First-principles data

[rev-vdW-DF2] W2CrSe4Te2 (space group P3m1): volume per atom = 22.3 Å³ per atom
[PET-MAD-S 1.6 (machine-learned potential)] Nb4Pt5Pd (space group P4/mmm) (remark: without LO-TO splitting): top zone-centre optical mode = 236 cm-1